DFT results

| Crystal | Symmetry | Functional | Calculated energy gap [eV] |
|---|---|---|---|
| WMoSn | #139 | r²SCAN+rVV10 | 0.0 |
| Sc3CoAl3SiGe | #174 | HSE06 hybrid DFT | 0.0 |
| InBNP | #26 | HSE06 hybrid DFT | 0.0 |
| AlGaN2 | #115 | HSE06 hybrid DFT | 4.1 |